SevenNet-0 (machine-learned potential) gives the (110) surface plane of Bi₂SeO₆ (space group #68) (10.7 Å thin film) a surface energy per unit area of 0.16 J m-2.
rev-vdW-DF2 gives a substitutional Pt impurity at the Pd site (site 2 of 3) in Zr₃Pd₄ intermetallic (space group #148) (1/16 substitution) (remark: doubtful: it includes the strain energy of another functional's geometry) a substitution energy of -0.55 eV.
GGA-PBEsol predicts that a neutral Fr-site vacancy in francium rubidium silver antimonide (FrRb₂Ag₃Sb₂) (space group #166) (relative to the pure elements, supercell of 32 atoms) has a defect formation enthalpy ΔHf of 1.99 eV.
PET-OMAD-S (machine-learned potential) gives a neutral Nb-on-Au antisite in Nb5Au2 (space group I4/mmm) (35-atom cell, Au-rich) a defect formation enthalpy ΔHf of 0.88 eV.